Computed values

compound & system & method & remark & result \\
\hline
the reaction Ir(CH2CHCH)* → Ir* + CH2CHCH* on Ir(100) & - & optB88-vdW//rev-vdW-DF2 & the same calculation in rev-vdW-DF2 missed its lab check & activation energy from the adsorbed reactant 0.52 eV \\
loss of one H atom from adsorbed H2O to the Mo(321) surface, leaving OH* and H*, at a fluorine precoverage of 10.8 atoms per nm² & 1.11 nm² cell & r2SCAN+rVV10//rev-vdW-DF2 & the same calculation in rev-vdW-DF2 missed its lab check on clean surfaces' barriers; the barrier may be too high, as the path starts above the reactants' lowest state; the layer rearranges into a higher form than its reference, and a lower one may exist & activation energy from the adsorbed reactant 0.84 eV; reverse reaction barrier with respect to separately adsorbed products 1.75 eV; transition-state energy relative to the gas-phase reactant 0.24 eV \\